DFT results

Task: estimate the DFT-PBEsol result for tetragonal Rb2PdH4 (100) (I4/mmm) (9.0 Å film).
Answer: ionisation energy 4.67 eV